Q: What does HSE06 give for Nb₃O₈V in Cm, No. 8?
A: The maximum absolute site-projected moment within V spheres is 1.98 Bohr magnetons.

Q: What does r²SCAN+rVV10 give for AgSb₄Se₇ in P-3m1, No. 164?
A: The interband imaginary permittivity ε″ at 0.5 eV is 23, the interband imaginary permittivity ε″ at 0.75 eV is 16, the interband imaginary permittivity ε″ at 1 eV is 6.4, the interband imaginary permittivity ε″ at 1.25 eV is 9.0, the interband imaginary permittivity ε″ at 1.5 eV is 11 and the interband imaginary permittivity ε″ at 2 eV is 20.

Q: What does r2SCAN give for Nb14WSb in Cmmm?
A: The ratio of absorption cross-section to particle volume for a small sphere suspended in water at wavelengths of 400 to 700 nm is 13 μm²/μm³ and the ratio of absorption cross-section to particle volume for a small sphere suspended in water at wavelengths of 700 to 1350 nm is 3.7 μm²/μm³.

Q: What does HSE06 give for AuBr₂Se₆ in P-1, No. 2?
A: The theoretical bandgap energy is 0.87 eV.

Task: estimate the r2SCAN result for MoRh₉Sc₂ in P4/mmm, No. 123.
Answer: real dielectric function ε1(633 nm) -14 and imaginary part of the dielectric constant at a wavelength of 633 nm 38

Task: estimate the r2SCAN result for IrSc₃Zn in Cmcm, No. 63.
Answer: elastic stiffness constant C44 60.5 GPa, elastic stiffness constant C55 40.3 GPa and elastic stiffness constant C66 59.4 GPa

Q: What does r2SCAN give for Pd₅SrTe₂ in Immm, No. 71?
A: The rigidity modulus is 16.9 GPa, the Young's modulus E is 47.9 GPa, the Poisson's ratio (μ) is 0.42, the mass density is 8.82 g cm⁻³, the bulk modulus is 94.0 GPa and the elastic anisotropy index Aᵁ is 2.6.

Task: estimate the r2SCAN result for Fe₂Ir in C2/m, No. 12.
Answer: average partial charge on iron by Bader partitioning 0.43 e and average partial charge on iridium by Bader partitioning -0.87 e